Simulation summary

monoclinic YCo2Sn2 in P21/m; DFT-r2SCAN; elastic constant (C44): 14.9 GPa; elastic constant (C55): 24.2 GPa; elastic constant (C66): 32.0 GPa; elastic constant (C15): 11.8 GPa; elastic constant (C25): -1.9 GPa; elastic constant (C35): 3.9 GPa
monoclinic Ba2IrGe2 in C2/m; DFT-r2SCAN; elastic constant (C44): 15.4 GPa; elastic constant (C55): 21.5 GPa; elastic constant (C66): 25.2 GPa; elastic constant (C15): 8.2 GPa; elastic constant (C25): 2.9 GPa; elastic constant (C35): -6.5 GPa
monoclinic ZrTa2Te6 in C2/m; r²SCAN+rVV10; elastic constant (C44): 27.3 GPa; elastic constant (C55): 18.8 GPa; elastic constant (C66): 23.3 GPa; elastic constant (C15): 2.6 GPa; elastic constant (C25): 6.1 GPa; elastic constant (C35): 15.2 GPa
trigonal ordered Rb1.5Na0.5WO4 in P-3m1; DFT-r2SCAN; elastic constant (C11): 51.3 GPa; elastic constant (C12): 19.6 GPa; elastic constant (C13): 9.8 GPa; elastic constant (C33): 85.5 GPa; elastic constant (C44): 11.5 GPa; elastic constant (C14): 1.4 GPa
monoclinic C12H12CdI2N2 in C2/c; r²SCAN+rVV10; elastic constant (C46): 0.2 GPa
monoclinic MgFeO(PO4) in Cc; r²SCAN+U; elastic constant (C44): 66.7 GPa; elastic constant (C55): 67.3 GPa; elastic constant (C66): 62.3 GPa; elastic constant (C15): 22.9 GPa; elastic constant (C25): -9.9 GPa; elastic constant (C35): -17.6 GPa
rhombohedral ordered ZrW0.5Mo1.5 in R-3m; DFT-r2SCAN; elastic constant (C11): 294 GPa; elastic constant (C12): 157 GPa; elastic constant (C13): 154 GPa; elastic constant (C33): 311 GPa; elastic constant (C44): 66.6 GPa; elastic constant (C14): 7.7 GPa
Cu2Mg(PO4)2 in P1; DFT-r2SCAN; elastic constant (C11): 183 GPa; elastic constant (C12): 67.0 GPa; elastic constant (C13): 64.9 GPa; elastic constant (C22): 134 GPa; elastic constant (C23): 59.2 GPa; elastic constant (C33): 189 GPa
triclinic ErWO4Br in P-1; DFT-r2SCAN; elastic constant (C45): 1.7 GPa; elastic constant (C46): 2.0 GPa; elastic constant (C56): 4.5 GPa
Y6Zn5Sn in Immm; DFT-r2SCAN; elastic constant (C44): 52.5 GPa; elastic constant (C55): 22.3 GPa; elastic constant (C66): 54.2 GPa
orthorhombic Ti3AlB4 in Pmmm; DFT-r2SCAN; elastic constant (C11): 508 GPa; elastic constant (C12): 92.0 GPa; elastic constant (C13): 82.7 GPa; elastic constant (C22): 362 GPa; elastic constant (C23): 117 GPa; elastic constant (C33): 367 GPa
orthorhombic Co2Mn3O8 in Pmn21; r²SCAN+U; elastic constant (C44): 32.6 GPa; elastic constant (C55): 48.4 GPa; elastic constant (C66): 109 GPa